* orthorhombic CsRb₂OCl (No. 38): r2SCAN+rVV10 hole effective mass along the c axis 0.46 m_0, mh* (∥ a) 17 m_0
* Dy2OS2 (P21/c): r²SCAN effective hole mass along a direction tilted 13° from the c axis 0.50 m_0, m* of holes at 13° from the normal to (100) 2.5 m_0, hole effective mass along b 2.7 m_0
* ZnAu2O4 (I41/a): r²SCAN effective hole mass parallel to the ab plane 0.58 m_0, hole effective mass along the c axis 32 m_0
* orthorhombic Cs₂Ag₂ZrS₄ (No. 21): r2SCAN+rVV10 mh* (∥ a) 0.63 m_0, hole effective mass along the c axis 0.71 m_0